[PBE] SrMgSe2 (R-3m), +0.75% biaxial strain in the (0001) plane: energy relative to the unstrained cell = 0.828 meV/atom, mean in-plane stress, positive in tension = 0.689 GPa
[PET-MAD-S 1.6 (machine-learned potential)] Al₂GaYN₄ (No. 111), +5.4% shear strain between [110] and [001]: energy relative to the unstrained cell = 10.62 meV/atom, shear stress = 4.991 GPa
[GFN1-xTB (tight binding)] Ga₇P₆As (No. 44), -2% uniaxial strain along [100]: energy relative to the unstrained cell = 2.969 meV/atom, uniaxial stress, positive in tension = -2.136 GPa
[PET-OMat-S (machine-learned potential)] Pb₃Se₂Te (No. 71), -0.8% uniaxial strain along [010]: energy relative to the unstrained cell = 0.645 meV/atom, uniaxial stress, positive in tension = -0.816 GPa
[rev-vdW-DF2] Ga₂TeSe (No. 160), -1.2% biaxial strain in the (0001) plane: energy relative to the unstrained cell = 2.316 meV/atom, mean in-plane stress, positive in tension = -1.102 GPa
[rigid-ion Morse (force field)] Si₂GeO₆ (No. 5), +2.4% biaxial strain in the (001) plane, other dimensions held: energy relative to the unstrained cell = 3.503 meV/atom, mean in-plane stress, positive in tension = 1.616 GPa
[PET-OMAD-S (machine-learned potential)] cubic ZrBaO₃, +1.6% biaxial strain in the (110) plane: energy relative to the unstrained cell = 6.790 meV/atom, mean in-plane stress, positive in tension = 4.516 GPa
[MACE-MPA-0 (machine-learned potential)] LuY₃O₆ (No. 146), +3.6% biaxial strain in the (0001) plane: energy relative to the unstrained cell = 33.90 meV/atom, mean in-plane stress, positive in tension = 10.21 GPa
[SevenNet-l3i5 (machine-learned potential)] Sn₂GeSiO₈ (No. 6), +1.5% biaxial strain in the (001) plane: energy relative to the unstrained cell = 4.510 meV/atom, mean in-plane stress, positive in tension = 4.486 GPa
[SevenNet-0 (machine-learned potential)] TaNb3O8 (Pmmm), +1% biaxial strain in the (010) plane: energy relative to the unstrained cell = 3.386 meV/atom, mean in-plane stress, positive in tension = 4.353 GPa
[LDA] GeSi₇ (No. 215), -2.25% biaxial strain in the (001) plane: energy relative to the unstrained cell = 10.96 meV/atom, mean in-plane stress, positive in tension = -4.029 GPa
[PBE+D3(BJ)] PbBi6Te10 (R-3m), -1.5% biaxial strain in the (0001) plane: energy relative to the unstrained cell = 3.320 meV/atom, mean in-plane stress, positive in tension = -1.005 GPa
[PBE] In2CS (P3m1), +1% biaxial strain in the (0001) plane: energy relative to the unstrained cell = 2.012 meV/atom, mean in-plane stress, positive in tension = 1.580 GPa
[GFN1-xTB (tight binding)] GaIn6P7 (R3m), -0.8% biaxial strain in the (0001) plane: energy relative to the unstrained cell = 1.285 meV/atom, mean in-plane stress, positive in tension = -0.996 GPa
[SevenNet-0+D3(BJ) (machine-learned potential)] GeSiC2 (P-4m2), -0.75% biaxial strain in the (001) plane: energy relative to the unstrained cell = 1.109 meV/atom, mean in-plane stress, positive in tension = -2.167 GPa
[PBEsol] Ga₂In₃P₅ (No. 160), +0.75% uniaxial strain along [11-20]: energy relative to the unstrained cell = 0.379 meV/atom, uniaxial stress, positive in tension = 0.738 GPa